Simulation summary

Crystal & Symmetry & Case & Theory & Result \\
\hline
K1 S2 Y1 & R$\bar{3}$m, no. 166 & (11$\bar{2}$0) biaxial strain, ε = -1% & WC & lowest q = 0 optical phonon frequency ν$_{opt}$ (minus sign if imaginary) 112.0 cm⁻¹ \\
Cd1 Cl6 Cs1 Ga1 & P312, no. 149 & - & r²SCAN+SOC & formation energy from the elements -1.57 eV per atom \\
Ge1 Pd1 S4 & P2/m, no. 10 & at p = 2 GPa & DFT-LDA & lowest q = 0 optical phonon frequency ν$_{opt}$ (minus sign if imaginary) 120.9 cm⁻¹ \\
Ag1 Sc1 Si1 & P$\bar{6}$m2, no. 187 & - & MACE-MPA-0 (machine-learned potential) & lowest q = 0 optical phonon frequency ν$_{opt}$ (minus sign if imaginary) 120.1 cm⁻¹ \\